Formula	Case	Theory	Remark	EB(Ni 2p3/2) (EF = 0, calibrated to one experimental line) [eV]
clean (010) face of orthorhombic NiSi (Pnma, shortest axis b)	surface Ni atom (bonded to 4 Si, and to W of the adsorbate; 0.1 Å above the adsorbate-free surface's top heavy atom) beside intact adsorbed W(NtBu)2(NMe2)2, at a coverage of 0.44/nm²	r²SCAN ΔSCF on r²SCAN+rVV10 geometries	its lab check passed, but had no case like this; the thin slab distorts; the surface is metastable, as it has a lower form; partly dissociated, with a bond stretched by over 18%; its calibration, in a metal, may not carry over	853.31